First-principles data

According to r2SCAN, an O atom (bonded to 2 In and 2 Ga; 2.81 Å from the defect) at an O vacancy (charge 0; the missing O was bonded to 1 In and 2 Ga; nearest metals In at 1.4 Å, Ga at 1.8 Å, Ga at 2.3 Å, In at 3.5 Å and In at 3.5 Å) in amorphous In-Ga-Zn oxide (In:Ga:Zn = 3:1:1) (remark: not checked against measurements; a learned potential made the glass; it may ionize in a larger cell; with the core hole its sign may differ) has an initial-state O 1s binding-energy shift (relative to its element's mean in the defect-free film) of 0.48 eV and an initial-state O 1s binding-energy shift (relative to the same atom without the defect) of 0.14 eV.
At the r2SCAN level, an O atom (bonded to 1 Ga and 2 Zn; to 1 In, 1 Ga and 2 Zn without the defect; 3.47 Å from the defect) at interstitial H (charge -1; as a hydroxyl; nearest metals In at 2.5 Å, Zn at 2.6 Å, In at 2.7 Å, In at 2.7 Å and Zn at 2.8 Å) in amorphous indium gallium zinc oxide with an atomic ratio of In:Ga:Zn = 1:2:1 (remark: not checked against measurements; a learned potential made the glass; it may ionize in a larger cell; metals trap two of the electrons, and in HSE06 such forms are almost never as stable as charge +1; includes a lasting rearrangement of the glass; without the cell's charged background, about 0.2 eV higher per unit of positive charge; with the core hole its sign may differ) shows an initial-state O 1s binding-energy shift (relative to its element's mean in the defect-free film) of -0.42 eV and an initial-state O 1s binding-energy shift (relative to the same atom without the defect) of -0.86 eV.
At the r2SCAN level, an O atom (bonded to 1 In and 2 Ga; 2.97 Å from the defect) at an O vacancy (charge 0; the missing O was bonded to 1 In and 2 Ga; nearest metals Ga at 1.4 Å, In at 2.0 Å, Ga at 2.7 Å, Ga at 2.9 Å and Ga at 3.3 Å) in amorphous In-Ga mixed oxide with a molar In-to-Ga ratio of 1:5 (remark: not checked against measurements; a learned potential made the glass; with the core hole its sign may differ) shows an initial-state O 1s binding-energy shift (relative to its element's mean in the defect-free film) of -0.74 eV and an initial-state O 1s binding-energy shift (relative to the same atom without the defect) of -0.46 eV.
According to r2SCAN, an O atom (bonded to 2 In and 2 Ga; 3.92 Å from the defect) at interstitial H (charge -1; as a hydroxyl; nearest metals Ga at 2.4 Å, In at 2.8 Å, Ga at 2.9 Å, Ga at 3.1 Å and Ga at 3.4 Å) in amorphous In-Ga oxide (In:Ga = 1:2) (remark: not checked against measurements; a learned potential made the glass; metals trap two of the electrons, and in HSE06 such forms are almost never as stable as charge +1; without the cell's charged background, about 0.2 eV higher per unit of positive charge; with the core hole its sign may differ) has an initial-state O 1s binding-energy shift (relative to its element's mean in the defect-free film) of 0.37 eV and an initial-state O 1s binding-energy shift (relative to the same atom without the defect) of 0.06 eV.
At the r2SCAN level, an O atom (bonded to 2 In, 1 Ga and 1 Zn; 2.84 Å from the defect) at an O vacancy (charge 0; the missing O was bonded to 3 In and 1 Ga; nearest metals Ga at 1.6 Å, In at 1.8 Å, In at 2.6 Å, In at 2.7 Å and Ga at 3.2 Å) in amorphous In-Ga-Zn oxide (In:Ga:Zn = 1:4:1) (remark: not checked against measurements; a learned potential made the glass; with the core hole its sign may differ) shows an initial-state O 1s binding-energy shift (relative to its element's mean in the defect-free film) of 0.44 eV and an initial-state O 1s binding-energy shift (relative to the same atom without the defect) of 0.22 eV.
According to r2SCAN, an O atom (bonded to 2 Ga; 3.99 Å from the defect) at an O vacancy with one H 3.9 Å away (charge -1; as H on metal; the missing O was bonded to 2 Ga and 2 Zn; the metals nearest to the vacant site are Ga at 1.4 Å, Ga at 1.7 Å, Ga at 2.1 Å, Ga at 3.0 Å and Ga at 3.6 Å) in amorphous Ga-Zn oxide (Ga:Zn = 5:1) (remark: not checked against measurements; a learned potential made the glass; metals trap two of the electrons; without the cell's charged background, about 0.2 eV higher per unit of positive charge; with the core hole its sign may differ) has an initial-state O 1s binding-energy shift (relative to its element's mean in the defect-free film) of -0.90 eV and an initial-state O 1s binding-energy shift (relative to the same atom without the defect) of 0.17 eV.
At the r2SCAN level, an O atom (bonded to 2 In, 1 Ga and 1 Zn; 2.87 Å from the defect) at an O vacancy with one H 2.4 Å away (charge -1; as H on metal; the missing O was bonded to 3 In and 1 Ga; the metals nearest to the vacant site are Ga at 1.4 Å, In at 1.9 Å, In at 2.1 Å, In at 2.5 Å and Ga at 3.4 Å) in InGaZnO₄ in the amorphous state (remark: not checked against measurements; a learned potential made the glass; it may ionize in a larger cell; metals trap two of the electrons, and in HSE06 such forms are almost never as stable as charge +1; without the cell's charged background, about 0.2 eV higher per unit of positive charge; with the core hole its sign may differ) shows an initial-state O 1s binding-energy shift (relative to its element's mean in the defect-free film) of 0.69 eV and an initial-state O 1s binding-energy shift (relative to the same atom without the defect) of 0.01 eV.
At the r2SCAN level, an O atom (bonded to 2 In and 2 Zn; 3.29 Å from the defect) at an O vacancy (charge +2; the missing O was bonded to 2 In and 2 Zn; nearest metals Zn at 1.8 Å, In at 2.6 Å, Zn at 2.6 Å, In at 2.7 Å and In at 3.4 Å) in amorphous indium gallium zinc oxide with an atomic ratio of In:Ga:Zn = 2:1:3 (remark: not checked against measurements; a learned potential made the glass; includes a lasting rearrangement of the glass; without the cell's charged background, about 0.2 eV higher per unit of positive charge; with the core hole its sign may differ) shows an initial-state O 1s binding-energy shift (relative to its element's mean in the defect-free film) of 0.13 eV and an initial-state O 1s binding-energy shift (relative to the same atom without the defect) of 0.14 eV.
At the r2SCAN level, an O atom (bonded to 4 Zn; 3.37 Å from the defect) at interstitial H (charge -1; as H on metal; nearest metals Zn at 1.7 Å, Zn at 1.7 Å, Zn at 2.6 Å, Zn at 2.7 Å and Zn at 2.9 Å) in amorphous In-Zn oxide (In:Zn = 1:2) (remark: not checked against measurements; a learned potential made the glass; usually not the lowest form at this charge; includes a lasting rearrangement of the glass; without the cell's charged background, about 0.2 eV higher per unit of positive charge; with the core hole its sign may differ) shows an initial-state O 1s binding-energy shift (relative to its element's mean in the defect-free film) of -0.02 eV and an initial-state O 1s binding-energy shift (relative to the same atom without the defect) of 0.15 eV.
According to r2SCAN, an O atom (bonded to 1 In and 3 Zn; 3.38 Å from the defect) at interstitial H (charge -1; as H on metal; nearest metals Zn at 1.7 Å, In at 1.9 Å, Zn at 2.2 Å, Zn at 3.3 Å and In at 3.5 Å) in amorphous indium gallium zinc oxide with an atomic ratio of In:Ga:Zn = 5:1:6 (remark: not checked against measurements; a learned potential made the glass; usually not the lowest form at this charge; without the cell's charged background, about 0.2 eV higher per unit of positive charge; with the core hole its sign may differ) has an initial-state O 1s binding-energy shift (relative to its element's mean in the defect-free film) of -0.16 eV and an initial-state O 1s binding-energy shift (relative to the same atom without the defect) of -0.07 eV.
At the r2SCAN level, an O atom (bonded to 1 Ga and 3 Zn; 3.59 Å from the defect) at interstitial H (charge -1; as a hydroxyl; nearest metals Zn at 2.6 Å, Ga at 2.7 Å, In at 2.7 Å, In at 2.7 Å and Zn at 3.1 Å) in amorphous indium gallium zinc oxide with an atomic ratio of In:Ga:Zn = 2:1:1 (remark: not checked against measurements; a learned potential made the glass; it may ionize in a larger cell; metals trap two of the electrons, and in HSE06 such forms are almost never as stable as charge +1; without the cell's charged background, about 0.2 eV higher per unit of positive charge; with the core hole its sign may differ) shows an initial-state O 1s binding-energy shift (relative to its element's mean in the defect-free film) of 0.14 eV and an initial-state O 1s binding-energy shift (relative to the same atom without the defect) of -0.05 eV.
According to r2SCAN, an O atom (bonded to 2 In and 1 Ga; 3.75 Å from the defect) at interstitial H (charge +1; as a hydroxyl; nearest metals Ga at 2.2 Å, Ga at 2.5 Å, In at 2.7 Å, In at 2.8 Å and Ga at 2.8 Å) in amorphous In-Ga mixed oxide with a molar In-to-Ga ratio of 2:1 (remark: not checked against measurements; a learned potential made the glass; without the cell's charged background, about 0.2 eV higher per unit of positive charge; with the core hole its sign may differ) has an initial-state O 1s binding-energy shift (relative to its element's mean in the defect-free film) of 0.30 eV and an initial-state O 1s binding-energy shift (relative to the same atom without the defect) of 0.16 eV.
At the r2SCAN level, an O atom (bonded to 3 In and 1 Ga; 2.98 Å from the defect) at interstitial H (charge +1; as a hydroxyl; nearest metals Zn at 2.5 Å, In at 2.7 Å, In at 2.8 Å, In at 2.8 Å and In at 3.4 Å) in amorphous indium gallium zinc oxide with an atomic ratio of In:Ga:Zn = 10:1:1 (remark: not checked against measurements; a learned potential made the glass; without the cell's charged background, about 0.2 eV higher per unit of positive charge; with the core hole its sign may differ) shows an initial-state O 1s binding-energy shift (relative to its element's mean in the defect-free film) of 0.26 eV and an initial-state O 1s binding-energy shift (relative to the same atom without the defect) of 0.14 eV.
At the r2SCAN level, an O atom (bonded to 3 Ga; 3.28 Å from the defect) at interstitial H (charge -1; as a hydroxyl; nearest metals Ga at 2.3 Å, Ga at 2.5 Å, In at 2.6 Å, Ga at 2.6 Å and In at 2.9 Å) in amorphous In-Ga mixed oxide with a molar In-to-Ga ratio of 1:1 (remark: not checked against measurements; a learned potential made the glass; metals trap two of the electrons, and in HSE06 such forms are almost never as stable as charge +1; includes a lasting rearrangement of the glass; without the cell's charged background, about 0.2 eV higher per unit of positive charge; with the core hole its sign may differ) shows an initial-state O 1s binding-energy shift (relative to its element's mean in the defect-free film) of -0.08 eV and an initial-state O 1s binding-energy shift (relative to the same atom without the defect) of 0.10 eV.
At the r2SCAN level, an O atom (bonded to 2 In and 2 Zn; 2.77 Å from the defect) at an O vacancy holding two H (charge 0; as two H on metals; the missing O was bonded to 2 In and 2 Zn; nearest metals In at 2.0 Å, Zn at 2.1 Å, Zn at 2.2 Å, In at 2.9 Å and Ga at 3.1 Å) in amorphous indium gallium zinc oxide with an atomic ratio of In:Ga:Zn = 1:1:4 (remark: not checked against measurements; a learned potential made the glass; with the core hole its sign may differ) shows an initial-state O 1s binding-energy shift (relative to its element's mean in the defect-free film) of -0.20 eV and an initial-state O 1s binding-energy shift (relative to the same atom without the defect) of -0.32 eV.
At the r2SCAN level, an O atom (bonded to 4 Zn; 2.92 Å from the defect) at interstitial H (charge -1; as a hydroxyl; nearest metals Zn at 2.3 Å, Zn at 2.4 Å, Zn at 2.6 Å, Ga at 2.6 Å and Zn at 2.6 Å) in amorphous Ga-Zn mixed oxide with a molar Ga-to-Zn ratio of 1:5 (remark: not checked against measurements; a learned potential made the glass; metals trap two of the electrons, and in HSE06 such forms are almost never as stable as charge +1; includes a lasting rearrangement of the glass; without the cell's charged background, about 0.2 eV higher per unit of positive charge; with the core hole its sign may differ) shows an initial-state O 1s binding-energy shift (relative to its element's mean in the defect-free film) of -0.15 eV and an initial-state O 1s binding-energy shift (relative to the same atom without the defect) of -0.01 eV.
At the r2SCAN level, an O atom (bonded to 3 In; 3.76 Å from the defect) at an O vacancy holding one H (charge +1; as H on metal; the missing O was bonded to 3 In; nearest metals In at 2.0 Å, In at 2.3 Å, In at 2.4 Å, In at 3.1 Å and In at 3.2 Å) in amorphous In-Zn mixed oxide with a molar In-to-Zn ratio of 2:1 (remark: not checked against measurements; a learned potential made the glass; the structure isn't a minimum in HSE06; without the cell's charged background, about 0.2 eV higher per unit of positive charge; with the core hole its sign may differ) shows an initial-state O 1s binding-energy shift (relative to its element's mean in the defect-free film) of 0.19 eV and an initial-state O 1s binding-energy shift (relative to the same atom without the defect) of 0.07 eV.
According to r2SCAN, an O atom (bonded to 1 Ga and 2 Zn; to 1 Ga and 3 Zn without the defect; 2.81 Å from the defect) at an O vacancy holding one H (charge -1; as H on metal; the missing O was bonded to 1 Ga and 3 Zn; nearest metals Zn at 1.7 Å, Ga at 1.8 Å, Zn at 2.1 Å, Zn at 2.1 Å and Ga at 3.4 Å) in amorphous indium gallium zinc oxide with an atomic ratio of In:Ga:Zn = 1:3:6 (remark: not checked against measurements; a learned potential made the glass; it may ionize in a larger cell; metals trap two of the electrons, and in HSE06 such forms are almost never as stable as charge +1; without the cell's charged background, about 0.2 eV higher per unit of positive charge; with the core hole its sign may differ) has an initial-state O 1s binding-energy shift (relative to its element's mean in the defect-free film) of -0.57 eV and an initial-state O 1s binding-energy shift (relative to the same atom without the defect) of -0.13 eV.
At the r2SCAN level, an O atom (bonded to 2 Ga and 1 Zn; 2.73 Å from the defect) at interstitial H (charge -1; as H on metal; nearest metals Ga at 1.6 Å, Ga at 2.7 Å, Zn at 2.8 Å, Zn at 3.0 Å and Ga at 3.0 Å) in amorphous Ga-Zn mixed oxide with a molar Ga-to-Zn ratio of 2:1 (remark: not checked against measurements; a learned potential made the glass; usually not the lowest form at this charge; includes a lasting rearrangement of the glass; without the cell's charged background, about 0.2 eV higher per unit of positive charge; with the core hole its sign may differ) shows an initial-state O 1s binding-energy shift (relative to its element's mean in the defect-free film) of 0.26 eV and an initial-state O 1s binding-energy shift (relative to the same atom without the defect) of -0.04 eV.
According to r2SCAN, an O atom (bonded to 4 Zn; 2.92 Å from the defect) at an O vacancy holding one H (charge +1; as H on metal; the missing O was bonded to 1 Ga and 3 Zn; nearest metals Zn at 1.8 Å, Zn at 1.9 Å, Zn at 2.8 Å, Ga at 3.0 Å and Zn at 3.2 Å) in amorphous Ga-Zn mixed oxide with a molar Ga-to-Zn ratio of 1:2 (remark: not checked against measurements; a learned potential made the glass; includes a lasting rearrangement of the glass; without the cell's charged background, about 0.2 eV higher per unit of positive charge; with the core hole its sign may differ) has an initial-state O 1s binding-energy shift (relative to its element's mean in the defect-free film) of 0.03 eV and an initial-state O 1s binding-energy shift (relative to the same atom without the defect) of 0.03 eV.
According to r2SCAN, an O atom (bonded to 3 Ga; 1.78 Å from the defect) at an O vacancy (charge +2; the missing O was bonded to 3 Ga; nearest metals Ga at 1.9 Å, Ga at 2.1 Å, Ga at 2.4 Å, Ga at 3.3 Å and Ga at 3.3 Å) in amorphous indium gallium zinc oxide with an atomic ratio of In:Ga:Zn = 1:3:2 (remark: not checked against measurements; a learned potential made the glass; includes a lasting rearrangement of the glass; without the cell's charged background, about 0.2 eV higher per unit of positive charge; with the core hole its sign may differ) has an initial-state O 1s binding-energy shift (relative to its element's mean in the defect-free film) of 0.78 eV and an initial-state O 1s binding-energy shift (relative to the same atom without the defect) of 0.20 eV.
At the r2SCAN level, an O atom (bonded to 3 Ga; 3.69 Å from the defect) at interstitial H (charge -1; as H on metal; nearest metals Ga at 1.6 Å, Zn at 2.1 Å, Ga at 2.9 Å, Zn at 3.0 Å and Zn at 3.3 Å) in amorphous Ga-Zn mixed oxide with a molar Ga-to-Zn ratio of 1:1 (remark: not checked against measurements; a learned potential made the glass; usually not the lowest form at this charge; without the cell's charged background, about 0.2 eV higher per unit of positive charge; with the core hole its sign may differ) shows an initial-state O 1s binding-energy shift (relative to its element's mean in the defect-free film) of -0.03 eV and an initial-state O 1s binding-energy shift (relative to the same atom without the defect) of -0.08 eV.
According to r2SCAN, an O atom (bonded to 1 In, 1 Ga and 1 Zn; 2.73 Å from the defect) at an O vacancy (charge +2; the missing O was bonded to 2 In and 1 Ga; nearest metals In at 1.7 Å, Ga at 2.1 Å, In at 2.5 Å, Ga at 2.8 Å and Zn at 3.0 Å) in amorphous indium gallium zinc oxide with an atomic ratio of In:Ga:Zn = 2:3:1 (remark: not checked against measurements; a learned potential made the glass; includes a lasting rearrangement of the glass; without the cell's charged background, about 0.2 eV higher per unit of positive charge; with the core hole its sign may differ) has an initial-state O 1s binding-energy shift (relative to its element's mean in the defect-free film) of 0.03 eV and an initial-state O 1s binding-energy shift (relative to the same atom without the defect) of 0.38 eV.
At the r2SCAN level, an O atom (neighbours Zn at 1.92 Å (which has 3 O), In at 2.21 Å (6 O), In at 2.22 Å (5 O), In at 2.48 Å (4 O); 2.47 Å from the defect) at an O vacancy holding one H (charge +1; as H on metal; the missing O was bonded to 1 In and 2 Zn; nearest metals Zn at 1.8 Å, In at 2.1 Å, Zn at 2.4 Å, Zn at 3.4 Å and Zn at 3.5 Å) in amorphous In-Zn mixed oxide with a molar In-to-Zn ratio of 1:1 (remark: not checked against measurements; a learned potential made the glass; the structure isn't a minimum in HSE06; without the cell's charged background, about 0.2 eV higher per unit of positive charge; with the core hole its sign may differ) shows an initial-state O 1s binding-energy shift (relative to its element's mean in the defect-free film) of 0.23 eV and an initial-state O 1s binding-energy shift (relative to the same atom without the defect) of 0.59 eV.